First-principles data

4H-CSi, defect pair of H at an interstitial site and a C-on-Si antisite, Si(h) site, total magnetization 0 μ_B (q = +1) and 1 μ_B (q = 0), metastable structure at q = +1 by HSE06 + one-dimensional multiphonon theory (remark: other routes probably dominate; such values missed their lab check badly, and real capture can be far faster) -> direct multiphonon-emission cross section for valence-band hole capture at 150 K, q = 0 6.6e-21 cm², direct multiphonon-emission cross section for valence-band hole capture at 450 K, q = 0 1e-20 cm², hole capture coefficient Cp at 300 K by direct multiphonon capture, initial charge state 0 5.8e-14 cm³/s, apparent activation energy Eσ for hole capture at charge 0, from the cross-section near 300 K 0.02 eV
the reaction MoCp2* + H* → Mo(Cp)* + CpH* on Mo(321) by harmonic transition-state theory on rev-vdW-DF2 (remark: this method missed its lab check on barriers; the saddle is only one stage's, and another may be higher; the barrier may be far too high, as the path may not begin at the reactant's lowest pose; DFT didn't follow the whole path; the saddle is mainly another motion than the bond's breaking) -> log10 of the forward rate constant in s⁻¹ at 200 °C, per site at unit coverages -2.4, log10 of the forward rate constant in s⁻¹ at 300 °C, per site at unit coverages 0.2, log10 of the forward rate constant in s⁻¹ at 400 °C, per site at unit coverages 2.1, common logarithm of the rate constant of the back reaction in s⁻¹ per site, at 300 °C and unit coverages 5.9
beta-Ga2O3 [C2/m], C on O's site next to F on O's site, charge +1, on the O site with 3 Ga at 1.84 to 1.94 Å, atom: Ga with 4 O at 1.93 to 2.24 Å, 1 C at 1.95 Å and 1 F at 2.26 Å, 2.0 Å from the defect by HSE06 ΔSCF on r2SCAN geometries (remark: such values missed their lab check, which had only other elements) -> Ga 2p BE shift referenced to the same crystallographic site in the pristine host 0.25 eV, Ga 2p XPS chemical shift vs. the mean of all gallium sites in the defect-free crystal 0.21 eV
the aqueous conversion of [MoOF3(OH)2]²⁻ (octahedral, doublet) to [MoO2F3]²⁻ (trigonal bipyramidal, doublet), balanced by liquid water by r2SCAN-D4/SMD//B3LYP-D4 with no outer waters (remark: not checked against measurements) -> ΔG°(25 °C) 16.7 kJ mol⁻¹
initially bare Al(111), after adsorbing 4.8 H per nm², reaction H(g) → H(surface), 0.83 nm² cell by rev-vdW-DF2//r2SCAN+rVV10 (remark: r2SCAN+rVV10 missed its lab check; a rebuilt layer, which a real surface needn't reach) -> mean energy change of the reaction on going from zero to this coverage -2.28 eV
AlN (aluminum nitride), Si replacing N, charge +2, spin 3/2, about C3v symmetry, nucleus: N with 4 Al at 1.84 to 1.90 Å, 3.39 Å from the atom with the most spin, mean of 3 alike by HSE06 hybrid DFT -> p-projected spin magnetization within the atom's PAW sphere 0.029 electrons
gaseous InMeCl, name: chloro(methyl)indium by ωB97M-V without VV10//ωB97X-D3(BJ) -> permanent dipole moment (PDM) 3.41 D
amorphous SiO2 surface bearing 4.1 OH groups per nm², reaction O-H* + MoOF4 → O-MoOF3* + HF at a full inhibitor layer of (dimethylamino)trimethylsilane (bound by SiMe3(NMe2) + H* → SiC3H9* + C2H7N; 2.8 per nm²), less one molecule per cell,, 1.45 nm² surface unit cell, gas-phase pressure of 10 Pa by transition-state theory on optB88-vdW//r2SCAN+rVV10 (remark: not checked against measurements; one patch of a glass that a learned potential made; the slab has a lower form; with estimated vibrations) -> Arrhenius parameter Ea for the rate constant from the adsorbed state at 400 °C 0.98 eV, common logarithm of the forward reaction rate coefficient (per second, from the adsorbed state) at 400 °C 5.9, log10 of the back-reaction rate constant in s⁻¹ at 400 °C 8.4, Arrhenius activation energy for desorption of the gaseous product at 400 °C 0.60 eV, log10[k_des(product) (s⁻¹)] at 400 °C 10.7, lg of the reactive collision probability at the surface at 400 °C -5.3
h-BN [P6_3/mmc], W replacing B by r2SCAN+rVV10 -> dNN(W–N) at q = +2 1.86 angstrom, tungsten displacement from the lattice site in the +2 charge state 1.14 angstrom, dNN(W–N) at q = +1 1.91 angstrom, tungsten displacement from the lattice site in the +1 charge state 1.25 angstrom, dNN(W–N) at q = 0 1.93 angstrom, tungsten displacement from the lattice site in the 0 charge state 1.37 angstrom
an extra Sn atom in amorphous Ta36Si14N50, relaxed from the largest voids, mean over sites by RPBE on r2SCAN geometries (remark: not checked against measurements; a learned potential made the glass; the glass settled further at some sites) -> E_sol vs. bulk Sn 1.96 eV
an isolated pair of neutral Ca and Ge atoms, lowest electronic state found, relative to the separate atoms by scalar-relativistic CCSD(T) (remark: not checked against measurements) -> interaction energy at a separation of 1.1 Å 71.31 eV, interaction energy at a separation of 1.2 Å 47.31 eV, interaction energy at a separation of 1.3 Å 31.64 eV, interaction energy at a separation of 1.4 Å 21.43 eV, interaction energy at a separation of 1.5 Å 14.72 eV, interaction energy at a separation of 1.6 Å 10.25 eV
diamond cubic Si [Fd-3m], Al on Si's site next to interstitial C, charge 0, spin 1/2, about C2v symmetry, nucleus: Al with 1 C at 1.88 Å and 2 Si at 2.35 Å, part of the defect, 1.88 Å from the atom with the most spin by PBEsol on HSE06 geometries -> ²⁷Al quadrupolar coupling constant 34.1 MHz, N↑ − N↓ in the atom's Voronoi cell 0.010 electrons
chlorine-covered silicon (001) 2×1 surface, reaction Si2H6(g) + Cl* → SiH3* + SiH3Cl(g) (exchange with a surface group; the two bonds swap partners) at a surface Ge atom next to Ge, 2.36 nm² slab cell by transition-state theory on RPBE//r2SCAN+rVV10 (remark: not checked against measurements) -> log10 of the gas-surface reaction rate in s⁻¹ per free site at a reactant gas pressure of 1 Torr and 400 °C -21.7, log10 of the gas-surface reaction rate in s⁻¹ per free site at a reactant gas pressure of 1 Torr and 600 °C -16.3, log10 of the gas-surface reaction rate in s⁻¹ per free site at a reactant gas pressure of 1 Torr and 800 °C -12.9, log10 of the gas-surface reaction rate in s⁻¹ per free site at a reactant gas pressure of 1 Torr and 1000 °C -10.5
organosilicate glass (SiCOH) with two methyl groups to three Si (modelled as Si27C18O45H54), reaction Si-CH3 + NH3 → Si-NH2 + CH4 of one molecule with one Si-CH3 bond, at one 1.83 Å bond picked for a low product, with the attacked Si bonded to 3 O and 1 C, and the leaving C to 3 H and 1 Si at angles of 110°, 111° and 113° to the bond by r2SCAN+rVV10 (remark: barely checked against measurements; the glass is a bond-switching model; probably about 0.2 eV too low, to judge by coupled cluster on molecules) -> E(TS) − E(free molecule) − E(empty glass) 1.91 eV, reaction barrier measured from the molecule's most stable state beside the bond 2.18 eV
amorphous Si3N4 film surface with NH2 and NH site densities of 4.3 and 4.3 nm⁻², respectively, reaction MoOF4 → MoOF3* + F* (opening one of the surface's Si-N bonds), lateral cell area: 1.16 nm² by r2SCAN+rVV10 (remark: one patch of a glass that a learned potential made; the slab has a lower form) -> q_Bader of the reacting Si atom at the transition state 3.17 e, q_Bader of the reacting N atom at the transition state -1.84 e, q_Bader of the reacting Mo atom at the transition state 2.97 e, q_Bader of the reacting F atom at the transition state -0.74 e
the reaction CH3NHCH2* → CH3NHCH* + H* on Si-terminated CoSi2(111) by rev-vdW-DF2 -> length of the breaking C-H bond in the transition state 1.57 angstrom, absolute value of the transition-state imaginary frequency, frozen slab 653 cm⁻¹, net atomic Bader charges summed over the adsorbate in the transition state -0.52 e, ZPE correction to the forward barrier -0.18 eV
hydroxylated α-Al2O3(0001) (15.3 bridging OH/nm²), W atom (in F5W; bonded to 5 F, and to O of the surface) of the adsorbed product of the step O-H* + WF6 → O-WF5* + HF, coverage 0.73 × 10¹⁴ cm⁻² by r2SCAN+rVV10 (remark: the product may have lower forms) -> minimum bond distance r_min(W–F) 1.86 angstrom, length of the longest tungsten–fluorine bond 1.89 angstrom, tungsten–oxygen bond distance to the surface 1.78 angstrom, height above the topmost non-hydrogen atom of the adsorbate-free surface 2.3 angstrom
amorphous InGaZnO4 with 6.9 OH per nm², reaction O-H* + O-SiH3* → (O)2SiH2* + H2 (later ligand exchange; following O-H* + SiH3(NiPr2) → O-SiH3* + HNiPr2; the grafted Si is bonded to one O of the surface), 1.16 nm² cell by transition-state theory on rev-vdW-DF2//r2SCAN+rVV10 (remark: r2SCAN+rVV10 missed its lab check on barriers; a higher saddle may lie on the way; may be largely strain; one patch of a glass that a learned potential made) -> base-10 logarithm of the barrier-crossing rate constant in s⁻¹ at 100 °C -3.4, base-10 logarithm of the barrier-crossing rate constant in s⁻¹ at 200 °C -0.3, base-10 logarithm of the barrier-crossing rate constant in s⁻¹ at 300 °C 1.7, base-10 logarithm of the barrier-crossing rate constant in s⁻¹ at 400 °C 3.1
a 3-layer stack of MoS2 in AbA BcB CaC stacking, sites lettered from the bottom, anions in capitals by rev-vdW-DF2 (remark: not checked against measurements) -> lattice const. (fixed to the 1L value) 3.163 angstrom, areal binding energy per interlayer interface 22.62 meV/Å², dipole potential step (upper vacuum relative to lower vacuum) -126.3 mV, out-of-plane dipole moment per unit area P_2D (positive upward) -1.118 pC/m
pair of neutral Al and Sc atoms in vacuum, lowest electronic state found, unrestricted calculation by scalar-relativistic r2SCAN (remark: spin-contaminated, so the true ground state's may differ) -> 2M_S at R = 1.1 Å 2, 2M_S at R = 2.4 Å 2
substitutional nitrogen impurity (N_O) in amorphous In-Ga-Zn-O of composition In:Ga:Zn = 5:1:6, defect charge 0, one N–Ga bond (1.89 Å) and two N–Zn bonds (1.91, 1.98 Å) by r2SCAN meta-GGA (remark: a learned potential made the glass) -> Bader charge of that N -1.13 e
polar orthorhombic HfO2 [Pca2_1], O monovacancy, charge -1, spin 1/2, on the O site with 4 Hf at a mean 2.18 Å, about C1 symmetry, nucleus: Hf with 6 O at 2.04 to 2.23 Å, 3.38 Å from the atom with the most spin by DD-PBE0 on HSE06 geometries (remark: the electron may be partly the host's own) -> N↑ − N↓ in the atom's Voronoi cell 0.124 electrons
cubic O3Sc2 [Ia-3], defect pair of H at an interstitial site and a Sc monovacancy, charge-state-specific ground-state geometry by r2SCAN meta-GGA (remark: not checked against measurements) -> relaxation volume of the defect with charge -2, electron chemical potential at the VBM 4.8 Å^3, relaxation volume ΔV_rel of the -2 charge state, Fermi energy at the conduction band edge 2.2 Å^3, minimum dE_f/dε over defect orientations for biaxial tensile strain in the (001) plane, q = -2, EF at the VBM -97 meV/%, max. slope of formation energy vs. (001) biaxial tensile strain across orientational variants of the defect, q = -2, EF = VBM -26 meV/%, lowest slope of formation energy vs. tensile strain among defect orientations, uniaxial stress along [110], charge -2, Fermi level at the valence band maximum -42 meV/%, max ∂E_form/∂ε for [110] uniaxial stress, tension positive, maximum taken over orientations, charge state q = -2, εF = VBM 20 meV/%
electron-attachment-induced fragmentation of gaseous Li(OH) into OH⁻ and a neutral lithium atom by r2SCAN-D4//ωB97X-D3(BJ) (remark: not checked against measurements) -> thermodynamic energy threshold E_thr at 0 K 2.55 eV
interstitial Ga impurity in a-Si:H with hydrogen concentration of 10 at.%, for q = +1, averaged over cells with only the lowest-energy site of each counted by r2SCAN meta-GGA (remark: this method missed its lab check; a learned potential made the glass) -> distance between Ga and the closest atom 2.44 angstrom
the gas-phase dissociative ionization e⁻ + BH2(OiPr) → BH2 + OiPr⁺ (rearranged) + 2 e⁻ by PBE0-D3(BJ)//ωB97X-D3(BJ) (remark: not checked against measurements) -> thermodynamic energy threshold E_thr at 0 K 11.53 eV
clean TiN(100), reaction Mo(PhEt)2 → C16H19Mo* + H* (by C-H scission, on the surface's metal atoms; Mo(PhEt)2 = bis(ethylbenzene)molybdenum) at a full inhibitor layer of bis(dimethylamino)dimethylsilane (bound by SiMe2(NMe2)2 → SiC4H12N* + C2H6N*; 1.1 per nm²), less one molecule per cell,, 1.78 nm² surface unit cell, gas-phase pressure of 10 Pa by transition-state theory on r2SCAN+rVV10 (remark: not checked against measurements; from a constrained structure, not a true saddle; with estimated vibrations) -> log10(A / s⁻¹) for the reaction from the adsorbed state at 250 °C 13.1, common logarithm of the forward reaction rate coefficient (per second, from the adsorbed state) at 250 °C 3.7
gas-phase dissociative electron attachment e⁻ + GaCl2(OMe) → GaCl2⁻ + OCH3 by PBE0-D3(BJ)//ωB97X-D3(BJ) (remark: not checked against measurements) -> thermodynamic energy threshold E_thr at 0 K 0.43 eV
gas-phase reaction Sn(iPr)(NMe2)3 → SnH(NMe2)3 + propene by PBE0-D3(BJ) -> magnitude of the imaginary frequency at the transition state 876 cm⁻¹, C-H distance of the breaking bond at the TS 1.770 angstrom, Sn-C distance of the breaking bond at the TS 2.405 angstrom, r‡(Sn···H), forming 1.916 angstrom
gaseous Cu2(iPr-guan)2 in the saturated vapor over solid Cu2(iPr-guan)2, molecular lattice, space group C2221, primitive-cell Z = 2 by r2SCAN-D4//rev-vdW-DF2 (remark: the same calculation in rev-vdW-DF2 missed its lab check on differences between like compounds; melting and decomposition are ignored; this method overstates metal-organics' vapor pressures, on average over tenfold) -> mole fraction x at the 1 Torr vapor-pressure temperature 1
O2 adsorbate on NbSi2(10-12), Si-terminated by RPBE//rev-vdW-DF2 (remark: the same calculation in rev-vdW-DF2 missed its lab check; some starts fell apart, so it may be short-lived) -> adsorption energy E_ads (negative = bound) -1.97 eV, ΔEf [H2O(g)/H2(g) reference] 2.75 eV
amorphous In-Ga oxide (In:Ga = 1:1), In atom (with a share of the trapped electrons; neighbours O at 2.09, 2.13, 2.19 and 2.26 Å; nearest metal Ga at 3.01 Å; 1.82 Å from the defect) at an O vacancy (charge 0; the missing O was bonded to 3 In and 1 Ga; nearest metals Ga at 1.8 Å, In at 1.8 Å, In at 2.2 Å, In at 2.5 Å and Ga at 3.3 Å) by HSE06 ΔSCF on r2SCAN geometries (remark: not checked against measurements; a learned potential made the glass) -> ΔBE(In 3d) relative to the In mean in the defect-free film -0.38 eV